Computed values

LDA run on Pb2Ge2TeSe3 (space group Cm) (remark: doubtful) finished: energy of mixing from Ge4TeSe3 and Pb4TeSe3 in the R3m structure = 21.81 meV/atom